Simulation summary

Compound & Symmetry & System & Functional & Result \\
\hline
Nb$_{2}$ZrCN$_{2}$ & I4/mmm, tetragonal & - & DFT (PBEsol) & lattice constant a 3.171 Å; lattice constant c 13.32 Å \\
ScAlN2 & C2/m & S substituting for N (next to 3 Al and 3 Sc), 1 in 24 & r2SCAN meta-GGA & substitution energy 2.51 eV \\
intermetallic PdAg$_{2}$ & C2/m, monoclinic & - & DFT (PBEsol) & shortest distance between two atoms 2.805 Å \\
AlInPAs & R3m, rhombohedral & - & GFN1-xTB (tight binding) & volume 23.7 Å³/atom \\